{"formula": "a-HfO2-TiO2-ZrO2 (26 mol% TiO2 and 22 mol% ZrO2, balance HfO2)", "xc": "r2SCAN+rVV10", "remark": "a learned potential made the glass", "gravimetric density [g/cm3]": 7.229, "elastic modulus [GPa]": 138, "average coordination number of the cations": 6.28, "average nearest-neighbor bond length [Å]": 2.078, "formation energy E_f [eV per atom]": -3.60}
{"formula": "a-Hf0.56La0.27Si0.17O1.05N0.54", "xc": "r2SCAN+rVV10", "remark": "a learned potential made the glass", "gravimetric density [g/cm3]": 7.749, "elastic modulus [GPa]": 124, "average coordination number of the cations": 5.90, "average nearest-neighbor bond length [Å]": 2.207, "formation energy E_f [eV per atom]": -2.92}
{"formula": "a-B2O3-MgO-ZrO2 (molar ratio 53.8:33.8:12.3)", "xc": "r2SCAN+rVV10", "remark": "a learned potential made the glass", "gravimetric density [g/cm3]": 2.550, "elastic modulus [GPa]": 62.4, "average coordination number of the cations": 3.81, "average nearest-neighbor bond length [Å]": 1.675, "formation energy E_f [eV per atom]": -2.72}
{"formula": "amorphous Sn56In24Si12W8 oxide", "xc": "r2SCAN+rVV10", "remark": "a learned potential made the glass", "gravimetric density [g/cm3]": 6.133, "elastic modulus [GPa]": 97.7, "average coordination number of the cations": 5.52, "average nearest-neighbor bond length [Å]": 2.034, "formation energy E_f [eV per atom]": -1.93}
{"formula": "amorphous As7S55Te38", "xc": "r2SCAN+rVV10", "remark": "a learned potential made the glass", "gravimetric density [g/cm3]": 3.951, "elastic modulus [GPa]": 15.0, "mean coordination number ⟨r⟩": 2.15, "average nearest-neighbor bond length [Å]": 2.420, "formation energy E_f [eV per atom]": 0.108}
{"formula": "amorphous P13Te87", "xc": "r2SCAN+rVV10", "remark": "a learned potential made the glass", "gravimetric density [g/cm3]": 5.483, "elastic modulus [GPa]": 18.5, "mean coordination number ⟨r⟩": 2.33, "average nearest-neighbor bond length [Å]": 2.749, "formation energy E_f [eV per atom]": 0.142}
{"formula": "a-Se55Ge31Sb14", "xc": "r2SCAN+rVV10", "remark": "a learned potential made the glass", "gravimetric density [g/cm3]": 4.882, "elastic modulus [GPa]": 25.1, "mean coordination number ⟨r⟩": 2.79, "average nearest-neighbor bond length [Å]": 2.513, "formation energy E_f [eV per atom]": -0.153}
{"formula": "amorphous Hf47Al40La13 oxide", "xc": "r2SCAN+rVV10", "remark": "a learned potential made the glass", "gravimetric density [g/cm3]": 6.841, "elastic modulus [GPa]": 132, "average coordination number of the cations": 5.75, "average nearest-neighbor bond length [Å]": 2.078, "formation energy E_f [eV per atom]": -3.55}
{"formula": "Fe72Co18B10 metallic glass", "xc": "r²SCAN", "remark": "a learned potential made the glass", "gravimetric density [g/cm3]": 7.687, "mean coordination number ⟨r⟩": 12.4, "average nearest-neighbor bond length [Å]": 2.528, "formation energy E_f [eV per atom]": 0.0683}
{"formula": "a-MgO-Al2O3-SiO2 (molar ratio 71.4:19:9.5)", "xc": "a learned potential", "specific mass [g/cm3]": 2.870, "number density [atoms/nm³]": 85.45, "average coordination number of the cations": 4.56}
{"formula": "amorphous MgO/In2O3-doped ZnO (8.6 mol% MgO and 7 mol% In2O3)", "xc": "r2SCAN+rVV10", "remark": "a learned potential made the glass", "gravimetric density [g/cm3]": 5.593, "elastic modulus [GPa]": 98.3, "average coordination number of the cations": 4.29, "average nearest-neighbor bond length [Å]": 2.012, "formation energy E_f [eV per atom]": -1.67}
{"formula": "a-Si0.9Mg0.1O1.27N0.42", "xc": "r2SCAN+rVV10", "remark": "a learned potential made the glass", "gravimetric density [g/cm3]": 2.490, "elastic modulus [GPa]": 103, "average coordination number of the cations": 4.01, "average nearest-neighbor bond length [Å]": 1.702, "formation energy E_f [eV per atom]": -2.40}
{"formula": "amorphous Ta55Al45 oxide", "xc": "r2SCAN+rVV10", "remark": "a learned potential made the glass", "gravimetric density [g/cm3]": 6.191, "elastic modulus [GPa]": 111, "average coordination number of the cations": 5.17, "average nearest-neighbor bond length [Å]": 1.900, "formation energy E_f [eV per atom]": -3.08}
{"formula": "amorphous Fe78B12W10", "xc": "r²SCAN", "remark": "a learned potential made the glass", "gravimetric density [g/cm3]": 9.087, "mean coordination number ⟨r⟩": 12.2, "average nearest-neighbor bond length [Å]": 2.542, "formation energy E_f [eV per atom]": 0.145}
{"formula": "amorphous As16Se84", "xc": "r2SCAN+rVV10", "remark": "a learned potential made the glass", "gravimetric density [g/cm3]": 4.294, "elastic modulus [GPa]": 13.5, "mean coordination number ⟨r⟩": 2.15}
{"formula": "a-Al2O3-HfO2-BaO (molar ratio 23.5:40.7:35.8)", "xc": "r2SCAN+rVV10", "remark": "a learned potential made the glass", "gravimetric density [g/cm3]": 5.877, "elastic modulus [GPa]": 84.1, "average coordination number of the cations": 5.68, "average nearest-neighbor bond length [Å]": 2.261, "formation energy E_f [eV per atom]": -3.41}
{"formula": "a-Se49Sb29Ge22", "xc": "r2SCAN+rVV10", "remark": "a learned potential made the glass", "gravimetric density [g/cm3]": 5.097, "elastic modulus [GPa]": 23.4, "mean coordination number ⟨r⟩": 2.77, "average nearest-neighbor bond length [Å]": 2.580, "formation energy E_f [eV per atom]": -0.118}
{"formula": "Co67Y20B13 metallic glass", "xc": "r²SCAN", "remark": "a learned potential made the glass", "gravimetric density [g/cm3]": 7.024, "mean coordination number ⟨r⟩": 11.5, "average nearest-neighbor bond length [Å]": 2.643, "formation energy E_f [eV per atom]": -0.0242}
{"formula": "a-Al2O3-Y2O3-HfO2 (molar ratio 47.1:18.2:34.7)", "xc": "r2SCAN+rVV10", "remark": "a learned potential made the glass", "gravimetric density [g/cm3]": 5.161, "elastic modulus [GPa]": 128, "average coordination number of the cations": 5.32, "average nearest-neighbor bond length [Å]": 2.011, "formation energy E_f [eV per atom]": -3.48}
{"formula": "amorphous In42Sn24Al22Zn12 oxide", "xc": "r2SCAN+rVV10", "remark": "a learned potential made the glass", "gravimetric density [g/cm3]": 5.961, "elastic modulus [GPa]": 117, "average coordination number of the cations": 5.34, "average nearest-neighbor bond length [Å]": 2.050, "formation energy E_f [eV per atom]": -2.05}
{"formula": "amorphous HfO2-doped TiO2 (21 mol% HfO2)", "xc": "r2SCAN+rVV10", "remark": "a learned potential made the glass", "gravimetric density [g/cm3]": 5.220, "elastic modulus [GPa]": 128, "average coordination number of the cations": 5.90, "average nearest-neighbor bond length [Å]": 1.984, "formation energy E_f [eV per atom]": -3.39}
{"formula": "amorphous Al40Zr31Ta29 oxide", "xc": "r2SCAN+rVV10", "remark": "a learned potential made the glass", "gravimetric density [g/cm3]": 5.605, "elastic modulus [GPa]": 124, "average coordination number of the cations": 5.56, "average nearest-neighbor bond length [Å]": 1.979, "formation energy E_f [eV per atom]": -3.28}
{"formula": "a-Sb37Ge29Te27Se7", "xc": "r2SCAN+rVV10", "remark": "a learned potential made the glass", "gravimetric density [g/cm3]": 5.705, "elastic modulus [GPa]": 30.3, "mean coordination number ⟨r⟩": 3.02, "average nearest-neighbor bond length [Å]": 2.731, "formation energy E_f [eV per atom]": 0.0645}
{"formula": "Zr73Al27 metallic glass", "xc": "r²SCAN", "remark": "a learned potential made the glass", "gravimetric density [g/cm3]": 5.734, "mean coordination number ⟨r⟩": 12.1, "average nearest-neighbor bond length [Å]": 3.117, "formation energy E_f [eV per atom]": -0.164}
{"formula": "a-In2O3-MgO-ZnO-Ga2O3 (molar ratio 21.9:38.7:32.3:7.1)", "xc": "r2SCAN+rVV10", "remark": "a learned potential made the glass", "gravimetric density [g/cm3]": 5.411, "elastic modulus [GPa]": 106, "average coordination number of the cations": 4.87, "average nearest-neighbor bond length [Å]": 2.055, "formation energy E_f [eV per atom]": -2.03}
{"formula": "Co49Fe33Nb18 metallic glass", "xc": "r²SCAN", "remark": "a learned potential made the glass", "gravimetric density [g/cm3]": 8.486, "mean coordination number ⟨r⟩": 12.7, "average nearest-neighbor bond length [Å]": 2.623, "formation energy E_f [eV per atom]": 0.0776}
{"formula": "a-Al0.59Si0.22Zr0.19O0.68N0.68", "xc": "r2SCAN+rVV10", "remark": "a learned potential made the glass", "gravimetric density [g/cm3]": 3.690, "elastic modulus [GPa]": 178, "average coordination number of the cations": 4.58, "average nearest-neighbor bond length [Å]": 1.909, "formation energy E_f [eV per atom]": -2.25}
{"formula": "amorphous Hf45Y31La24 oxynitride with 50% N", "xc": "r2SCAN+rVV10", "remark": "a learned potential made the glass", "gravimetric density [g/cm3]": 7.394, "elastic modulus [GPa]": 114, "average coordination number of the cations": 5.65, "average nearest-neighbor bond length [Å]": 2.281, "formation energy E_f [eV per atom]": -2.67}
{"formula": "amorphous TiO2/Ta2O5-doped HfO2 (9.4 mol% TiO2 and 4.2 mol% Ta2O5)", "xc": "r2SCAN+rVV10", "remark": "a learned potential made the glass", "gravimetric density [g/cm3]": 8.926, "elastic modulus [GPa]": 139, "average coordination number of the cations": 6.31, "average nearest-neighbor bond length [Å]": 2.083, "formation energy E_f [eV per atom]": -3.63}
{"formula": "amorphous In39Ga29Zn19W13 oxide", "xc": "r2SCAN+rVV10", "remark": "a learned potential made the glass", "gravimetric density [g/cm3]": 6.299, "elastic modulus [GPa]": 93.7, "average coordination number of the cations": 4.97, "average nearest-neighbor bond length [Å]": 2.015, "formation energy E_f [eV per atom]": -1.90}
{"formula": "a-Te52S28Ge20", "xc": "r2SCAN+rVV10", "remark": "a learned potential made the glass", "gravimetric density [g/cm3]": 4.608, "elastic modulus [GPa]": 19.3, "mean coordination number ⟨r⟩": 2.47, "average nearest-neighbor bond length [Å]": 2.515, "formation energy E_f [eV per atom]": -0.0630}
{"formula": "a-In0.69Sn0.21Zn0.1O1.555", "xc": "r2SCAN+rVV10", "remark": "a learned potential made the glass", "gravimetric density [g/cm3]": 6.725, "elastic modulus [GPa]": 104, "average coordination number of the cations": 5.53, "average nearest-neighbor bond length [Å]": 2.125, "formation energy E_f [eV per atom]": -1.75}